First-principles data

diamond cubic elemental silicon, B–S defect pair (B_{Si}–S_{Si}), charge 0, spin 1/2, about C3v symmetry, nucleus: Si with 4 Si at 2.35 to 2.38 Å, 3.79 Å from the atom with the most spin, mean of 6 alike
functional: DD-PBE0 on HSE06 geometries
remark: probably depends on the cell's size
atomic spin population (Voronoi partitioning): 0.011 electrons